Simulation summary

Si37.2Y2.5Al2.1O12.2N46 glass
functional: DFT-r2SCAN
remark: a learned potential made the glass
static k value: 8.57

amorphous Si10S76Se14
functional: DFT-r2SCAN
remark: a learned potential made the glass
static k value: 4.98